First-principles data

formula, space group, case, functional, remark, result
a-InGaZnO₄ cooled at a rate of 3 × 10¹² K/s, -, "In atom (with a share of the trapped electrons; neighbours O at 2.20, 2.22 and 2.24 Å; nearest metal Zn at 2.96 Å; 3.88 Å from the defect) at interstitial H (charge -1; as a hydroxyl; nearest metals Zn at 2.3 Å, Ga at 2.3 Å, In at 2.5 Å, Ga at 2.8 Å and In at 2.8 Å)", HSE06 ΔSCF on r²SCAN geometries, "not checked against measurements; a learned potential made the glass; it may ionize in a larger cell; metals trap two of the electrons, and in HSE06 such forms are almost never as stable as charge +1; without the cell's charged background, about 0.2 eV higher per unit of positive charge", core-electron binding energy shift ΔCEBE of In 3d from the In mean in the defect-free film -0.55 eV
Ru(CH3C(O)CHC(CH2)O)(acac)2 adsorbed on Ru(0001), -, acac: acetylacetonate, rev-vdW-DF2, "this method missed its lab check; close to its periodic image, so may depend on the cell's size", "formation energy relative to Ru(s), CH₄(g), H₂O(g) and H₂(g) 12.62 eV"
zinc telluride (ZnTe), No. 216, ruthenium interstitial, DD-RSH-CAM, a lower state may be missing; this method missed its lab check on levels, photoluminescence linewidth at room temperature for recombination of a conduction-band electron with the defect in charge state +1 0.26 eV
a free-standing (0001) film of 3 cation layers cut from wurtzite (P63mc) AlN, -, "2×2 cell, with 3 × (F⁻ added on the positive face and H⁺ added on the negative face) per 33 Å² cell", PBEsol on r²SCAN+rVV10 geometries, not checked against measurements; sensitive to the arrangement of H, ΔE_vac (P+ surface minus P− surface) 4.57 eV
"AlN:Mg,Ta (16.7 and 8.33 cat%, respectively), layered hexagonal structure with the layers fixed flat", -, "stress-free, one quasi-random Al36Mg8Ta4N48 cell", LDA, not checked against measurements, a 3.352 angstrom; lattice parameter c 4.151 angstrom
interstitial O₂ in a-InGaZnO with In:Ga:Zn = 5:1:6, -, "at a site beside a void where it rests at charge 0 as a triplet O2 molecule, with O bonded to In at 2.64 Å, and O bonded to Zn at 2.29 Å, Zn at 2.38 Å", HSE06, "a learned potential made the glass; not checked against measurements, and a related check on crystals missed; one site in one model; includes a lasting rearrangement of the glass", defect correlation energy U_eff -0.17 eV
the gas-phase dissociative ionization e⁻ + GaCl(OH2) → GaCl⁺ + H2O + 2 e⁻, -, -, PBE0-D3(BJ)//ωB97X-D3(BJ), not checked against measurements, thermochemical threshold E_th(0 K) 10.12 eV
bare Ag(111), -, "ordered monolayer of the thiol C6H5F9S (R-SH → RS* + ½ H2, R = 1H,1H,2H,2H-perfluorohexyl)", optB88-vdW on rev-vdW-DF2 geometries, "not checked against measurements; without the metal adatoms that real thiolates bind; a small difference, which magnifies errors", "ΔE per added molecule (2.32 → 2.78 molecules/nm², ΔE < 0 favorable) -1.3 eV; ΔE per added molecule (2.78 → 3.47 molecules/nm², ΔE < 0 favorable) -1.5 eV"
silicon-I, -, "hafnium interstitial, charge +2, spin 1, about C3v symmetry, nucleus: Hf with 10 Si at 2.52 to 2.85 Å, part of the defect and with the most spin", PBEsol on HSE06 geometries, "hardly checked against measurements for such a metal; the ground state is unsure; the orbital term is left out, and may be large; the isotropic part lacks core polarization", ¹⁷⁷Hf isotropic hyperfine parameter a_iso -0.49 MHz; ¹⁷⁷Hf anisotropic hyperfine parameter b (A∥ = a + 2b) -1.42 MHz
polar orthorhombic (Pca21) ZrO2 with Ge on 6.25% of the cation sites, -, "(001) film at -1% biaxial strain, one quasi-random Zr30Ge2O64 cell, lowest unconstrained path found for polarization reversal in 32 formula units", r²SCAN+rVV10, not checked against measurements; the path passes a structure below both polar states, polarization reversal barrier 6.9 meV per formula unit
gas-phase formation of TaH(CH₃)₂Cl₂ and CH₃SiH₂SiH₃ from Ta(CH₃)₃Cl₂ and Si₂H₆ via ligand exchange, -, -, ωB97X-D3(BJ), -, entropy change from separated reactants to the transition state on the singlet potential energy surface at 298 K and 1 bar -185.9 J/(mol K); ZPVE term in the enthalpy barrier for the singlet channel with respect to infinitely separated reactants 15.8 kJ/mol
a-Ga₂O₃ containing one excess H2O as molecular water or two hydroxyls, -, "at a site beside a void where it rests at charge 0 as two hydroxyls, with O bonded to Ga at 1.92 Å, Ga at 1.94 Å, and O bonded to Ga at 1.88 Å, Ga at 1.95 Å, Fermi level at the conduction band minimum, against water vapour", HSE06 (relaxed in HSE06), "a learned potential made the glass; not checked against measurements, and a related check on crystals missed; without dispersion; one site in one model", formation energy in charge state 0 -0.24 eV